Calculated properties

Task: estimate the transition-state theory on RPBE//r2SCAN+rVV10 result for the reaction O-AlEt2* + NH2 → O-AlEt(CH2CH2)* + NH3 (hydrogen abstraction by a radical; following O-H* + AlEt3 → O-AlEt2* + C2H6; the grafted Al is bonded to one O and one OH of the surface) on (101) surface of α-cristobalite SiO2 with 4.9 Q³ silanols per nm² (1.63 nm² supercell) (remark: not checked against measurements; depends by tenths of an eV on whether the radical is hydrogen-bonded; depends on whether the radical takes a hydrogen bond).
Answer: log10 of the rate constant of crossing the barrier in s⁻¹ (from the adsorbed state, 300 °C) 10.2 and log10 of the rate constant of crossing the barrier in s⁻¹ (from the adsorbed state, 400 °C) 10.4

Q: What does RPBE//rev-vdW-DF2 give for CH2CHCH surface species on a NiSi2(111) slab with silicon termination (remark: the same calculation in rev-vdW-DF2 missed its lab check)?
A: The formation energy (against CH4(g) and H2(g)) is 3.55 eV.

Task: estimate the RPBE//rev-vdW-DF2 result for CH3C(CH)N on the (111) surface of nickel (remark: the same calculation in rev-vdW-DF2 missed its lab check).
Answer: formation energy (against CH4(g), NH3(g) and H2(g)) 4.47 eV

Q: What does PBE0-D3(BJ) give for the gas-phase reaction Ru(CO)4(PEt3) → Ru(CO)4 + PEt3 (remark: this method missed its lab check)?
A: The bond dissociation enthalpy at 298 K is 208.7 kJ/mol and the reaction entropy at 298 K and 1 bar is 192 J/(mol K).

Task: estimate the CCSD(T)//ωB97X-D3(BJ) result for gaseous Rh(NH2) (name: amidorhodium) (remark: not checked against measurements; not a one-electron transition, so may not be a spectrum's first strong band).
Answer: anion vertical detachment energy 1.01 eV

Q: What does rev-vdW-DF2//r2SCAN+rVV10 give for the reaction GeH2* → GeH* + H* (decomposition of an adsorbed fragment; the group's H moves to a surface Si atom that is bonded to its site) bridging neighbouring atoms of two dimers in one row (Si and Si) on otherwise clean Si(001)-2×1 (2.36 nm² cell) (remark: not checked against measurements; a state with two lone dangling bonds may have a lower, spin-polarized form)?
A: The reaction energy is -0.30 eV.

Task: estimate the r2SCAN result for a defect pair of carbon replacing oxygen and carbon replacing oxygen (C_O–C_O) in monoclinic hafnium(IV) oxide [P21/c, No. 14] (q = +2, 3-coordinate O site, point group C1).
Answer: bond length C-C (at the defect) 1.247 Å and net spin moment 0 μB

Task: estimate the PBEsol (partly with r2SCAN force constants) + T-matrix and Boltzmann transport result for lithium replacing carbon (Li_C) in 3C-carborundum [F-43m, No. 216] (q = +3, Li displaced from the lattice site on relaxation, similar to a vacancy–interstitial complex, without phonon–carrier scattering) (remark: the same calculation in r2SCAN missed its lab check on dopants that give free carriers; the defect's scattering is probably a little low; may not be converged in the phonon mesh; from a small supercell, whose images affect the defect strongly).
Answer: lattice thermal conductivity at 300 K (1e17 defects/cm³) 480 W/(m K), lattice thermal conductivity at 300 K (1e18 defects/cm³) 460 W/(m K), lattice thermal conductivity at 300 K (1e19 defects/cm³) 361 W/(m K) and lattice thermal conductivity at 300 K (1e20 defects/cm³) 192 W/(m K)

Task: estimate the HSE06 + Boltzmann transport with a constant mean free path result for BiPbPd2 [Cm, No. 8] (geometry optimized at the r²SCAN level, axis convention c < a < b) (remark: not checked against measurements).
Answer: transverse orbital magnetoresistance Δρ/ρ (averaged over three axes, with field times mean free path at 100 T nm) 2.7 %, transverse orbital magnetoresistance Δρ/ρ (averaged over three axes, with field times mean free path at 1000 T nm) 54 %, longitudinal orbital magnetoresistance Δρ/ρ (averaged over three axes, with field times mean free path at 100 T nm) 1.3 % and longitudinal orbital magnetoresistance Δρ/ρ (averaged over three axes, with field times mean free path at 1000 T nm) 25 %

Q: What does rev-vdW-DF2 give for CHCHC surface species on an Al3Ta(110) slab with aluminum termination?
A: The shortest bond from adsorbate C to surface Al is 2.00 Å, the shortest bond from adsorbate C to surface Ta is 2.27 Å, the longest C-C bond length within the adsorbate is 1.44 Å and the C-H bond length within the adsorbate is 1.10 Å.

Task: estimate the rev-vdW-DF2//r2SCAN+rVV10 result for the reaction MoO2Cl2 → MoOCl2* + O* at a full inhibitor layer of butanethiol (bound by BuSH → C4H9S* + ½ H2; 5.7 per nm²) on clean (0001) surface of ruthenium (1.57 nm² supercell) (remark: not checked against measurements; the inhibitors move aside, over an unknown barrier).
Answer: reaction energy (from the separated reactants to the adsorbed products) -0.56 eV

Q: What does r2SCAN + dilute-defect thermodynamics give for a gold vacancy (V_Au) in AlAu [P21/m, No. 11] (Wyckoff multiplicity 2, site symmetry m, lowest such form found, β = 92°) (remark: this method missed its lab check on diffusion in compounds)?
A: The effective (Arrhenius) formation energy at 300 °C (stoichiometric crystal) is 0.75 eV, the effective (Arrhenius) formation energy at 300 °C (0.2 at.% excess Al) is 0.33 eV and the effective (Arrhenius) formation energy at 300 °C (0.2 at.% excess Au) is 1.31 eV.

Q: What does r2SCAN give for Pd at the fcc Cu Σ5 (310)[001] symmetric tilt GB (Cu substitutional site, 1.6 Å off the boundary plane, 1 solute/0.81 nm²) (remark: this method missed its lab check)?
A: The segregation energy from a substitutional site in bulk Cu (negative if bound) is -0.08 eV.

Q: What does a collision-limit estimate on ωB97M-V//PBE0-D3(BJ) give for the gas-phase reaction NbEtCl4 → NbCl4 + Et (remark: not checked against measurements)?
A: The log10 of an upper bound on the high-pressure rate constant in s⁻¹ (200 °C) is 3.8, the log10 of an upper bound on the high-pressure rate constant in s⁻¹ (300 °C) is 6.6 and the log10 of an upper bound on the high-pressure rate constant in s⁻¹ (400 °C) is 8.5.

Q: What does HISS + transition-state theory with a kT/h prefactor give for a Si dangling bond (three O back bonds) near the SiO2/Si(001) interface (model 2) (2.6 Å into the amorphous SiO2 from interface 1, total charge 0, reaction: Si• + H2 → Si-H + H) (remark: one path at one site in one model; the reactants have a lower arrangement; the same calculation in HSE06 missed its lab check)?
A: The log10 of the zero-point-corrected forward rate per second (at 125 °C) is 8.6 and the log10 of the zero-point-corrected forward rate per second (at 400 °C) is 10.6.

Task: estimate the PBE0-D3(BJ)//ωB97X-D3(BJ) result for gaseous SeHEt (name: ethylhydridoselenium) (remark: not checked against measurements; the ion is at best metastable).
Answer: adiabatic electron affinity (the anion is in loosely held pieces) -0.32 eV and anion vertical detachment energy (the anion is in loosely held pieces) 2.23 eV

Task: estimate the ωB97M-V//r2SCAN+rVV10 result for the reaction O-H* + Si2H6 → O-SiH3* + SiH4 on amorphous Al2O3 with 7.2×10¹⁴ OH/cm² (1.11 nm² supercell) (remark: not checked against measurements; one patch of a glass that a learned potential made; other bonds change too; the slab has a lower form).
Answer: reaction energy (from the separated reactants to the adsorbed products) -1.76 eV, reaction energy (from the separated reactants to the separated products) -1.47 eV and desorption energy of the gaseous product 0.30 eV

Task: estimate the HSE06 on r2SCAN geometries result for an O atom (bonded to 3 Ga; 3.28 Å from the defect) at an O vacancy holding two H (charge +2; as one H on metal and a hydroxyl; the missing O was bonded to 3 Ga; nearest metals Ga at 1.8 Å, Ga at 1.9 Å, Ga at 2.2 Å, Ga at 2.8 Å and Ga at 2.9 Å) in amorphous Ga2O3 (remark: such values missed their lab check; a learned potential made the glass).
Answer: quadrupole coupling C_Q of ¹⁷O 6.42 MHz

Task: estimate the PBE0-D3(BJ)//ωB97X-D3(BJ) result for dissociative electron attachment to gas-phase ZrCl3(O2CH) forming O2CH⁻ and ZrCl3 (remark: not checked against measurements).
Answer: thermochemical threshold energy at 0 K 1.73 eV

Q: What does r2SCAN give for N_O in a-In2O3 (on a fourfold-coordinated O site with In neighbors at 2.10, 2.18, 2.21 and 2.22 Å in the defect-free host) (remark: a learned potential made the glass; not checked against measurements, and a related check on crystals missed; the RPA puts such levels lower in energy; one site in one model)?
A: The transition level below conduction band (+1/-1) is -0.06 eV.

Q: What does optB88-vdW//rev-vdW-DF2 give for the reaction CCCC* → 2 C2* on Al/Rh-terminated RhAl(110) (remark: not checked against measurements)?
A: The reaction energy (each species adsorbed separately) is -0.53 eV.

Q: What does r2SCAN give for the Ti_Ir–O_Ir pair (with O off-center) in iridium [Fm-3m, No. 225] (108-site supercell, pair separation 4.56 Å, lattice-site separation 3.85 Å, no common host neighbors, O coordinated by 3 Ir)?
A: The shortest O-Ir distance is 2.01 Å and the displacement of O off the lattice site is 1.11 Å.

Task: estimate the B2GP-PLYP-D3(BJ)//ωB97X-D3(BJ) result for gaseous AgF2 (name: silver difluoride) (remark: not checked against measurements; a ground state's spin is unsure).
Answer: adiabatic ionization energy 12.44 eV

Task: estimate the r2SCAN result for nitrogen replacing oxygen (N_O) in rutile germanium(IV) oxide [P42/mnm, No. 136] (electrically neutral, paramagnetic with 1 unpaired e⁻).
Answer: distance from N to Ge (the 2 nearest Ge) 1.92 Å, stretching force constant between N and Ge (the 2 nearest Ge) 11.5 eV/Å², distance from N to Ge (the 3rd nearest Ge) 1.93 Å and stretching force constant between N and Ge (the 3rd nearest Ge) 10.5 eV/Å²

Task: estimate the r2SCAN+rVV10 result for an adatom of H on free-standing monolayer 1T-SnSe2.
Answer: most stable charge with Fermi level in mid gap 1 e

Q: What does HSE06 on r2SCAN geometries give for an O atom (bonded to 1 Ga and 2 Zn at 1.81 to 1.95 Å) in InGaZnO4 (amorphous, low density, 5.53 g/cm³) (quenched sample no. 3, free of defects) (remark: such values missed their lab check; a learned potential made the glass)?
A: The quadrupole coupling C_Q of ¹⁷O is 5.21 MHz.

Task: estimate the optB88-vdW//rev-vdW-DF2 result for the reaction Ru(EtCp)2(g) + 1/2 [AlCl3]2(g) + 13/2 H2(g) → RuAl(s) + 7 C2H4(g) + 3 HCl(g) (remark: this method missed its lab check, putting depositions too far uphill).
Answer: electronic reaction energy 4.73 eV, reaction free energy with each gas at 1 bar (200 °C) 2.70 eV, reaction free energy with each gas at 1 bar (300 °C) 2.18 eV and reaction free energy with each gas at 1 bar (400 °C) 1.68 eV

Task: estimate the HSE06 result for a Si atom (bonded to 1 O at 1.88 Å and 3 Si at 2.33 to 2.37 Å; 2.5 Å from the defect's centre; 0.7 Å into the Si0.75Ge0.25 from the interface) at interstitial H (charge +1; 1.3 Å into the amorphous SiO2 from the interface) in a stack of SiO2 on Si0.75Ge0.25(110) strained to Si (remark: one small model of the interface).
Answer: intrinsic-atomic-orbital (IAO) charge of Si (ground state) 0.34 e

Task: estimate the scalar-relativistic CCSD(T) result for a two-atom system of uncharged B and Mo in free space (lowest state found, head-on (180° c.m. scattering), c.m. energies) (remark: not checked against measurements).
Answer: distance of closest approach (at 1000 eV) 0.379 Å and distance of closest approach (at 3000 eV) 0.236 Å

Task: estimate the BEEF-vdW on rescaled rev-vdW-DF2 geometries result for a single Mo dopant replacing a host atom 4.7 Å under the Al(111) surface (remark: the same calculation in rev-vdW-DF2 missed its lab check on pure metals).
Answer: substitution energy (Mo taken from solid Mo, Al returned to solid Al) -0.96 eV

Task: estimate the r2SCAN-D4//ωB97X-D3(BJ) result for gas-phase CF3⁺ formation via e⁻ + CF3CHFCHF2 → CHF2CHF + CF3⁺ + 2e⁻ (parent molecule: 1,1,1,2,3,3-hexafluoropropane).
Answer: thermochemical threshold energy at 0 K 12.78 eV

Q: What does ωB97M-V//PBE0-D3(BJ) give for the gas-phase reaction Sr(OiPr)2 → Sr(OiPr) + OiPr (remark: not checked against measurements)?
A: The bond dissociation enthalpy at 298 K is 388.8 kJ/mol, the Gibbs energy of reaction at 298 K and 1 bar is 342 kJ/mol, the Gibbs energy of reaction at 500 K and 1 bar is 308 kJ/mol and the Gibbs energy of reaction at 700 K and 1 bar is 273 kJ/mol.